GGA-PBEsol gives Li$_2$Ba$_2$AsBi in Amm2 a CBM effective mass of 0.33 mₑ.

r²SCAN gives YVO4 in I41/amd (+1% biaxial strain in the (100) plane) a CBM effective mass of 1.20 mₑ.

DFT-LDA predicts that C$_6$H$_4$BClF$_3$NO$_2$ in C2/c (remark: doubtful) has a CBM effective mass of 5.99 mₑ.

GGA-PBEsol gives Mg2Cd2SSe2Te in Amm2 a CBM effective mass of 0.14 mₑ.

OFR2 gives CsNa$_2$Bi in Fm-3m (on the lattice of CsNa2Sb) a CBM effective mass of 0.07 mₑ.

GGA-PBEsol gives RhC$_6$N$_6$H$_3$ in P-31m (+2.4% biaxial strain in the (0001) plane, other dimensions held) a CBM effective mass of 1.94 mₑ.

GGA-PBEsol predicts that MgAl2HfO6 in R3 has a CBM effective mass of 0.62 mₑ.

GAM predicts that YAgSeTe in R-3m has a CBM effective mass of 0.61 mₑ.

HSE predicts that CsCl-type CsBr in Pm-3m has a CBM effective mass of 0.32 mₑ.

r2SCAN+D3(BJ) predicts that GeIBr$_2$ in C2/m (at 1 GPa) has a CBM effective mass of 0.86 mₑ.

HSE gives C6H12O6Re2S2 in P-1 (remark: doubtful) a CBM effective mass of 4.82 mₑ.

PBEsol+D3(BJ) predicts that K2CaPbBr6 in Fm-3m has a CBM effective mass of 0.42 mₑ.

GLLB-SC gives tetragonal perovskite SrHfO$_3$ a CBM effective mass of 0.69 mₑ.

TASK predicts that BeCd$_4$Se$_5$ in I-4 has a CBM effective mass of 0.17 mₑ.

DFT-LDA gives C22F14 in P21/c (-2% biaxial strain in the (010) plane) a CBM effective mass of 3.06 mₑ.

rev-vdW-DF2 gives Pd$_2$GeS$_6$ in C2/m a CBM effective mass of 0.73 mₑ.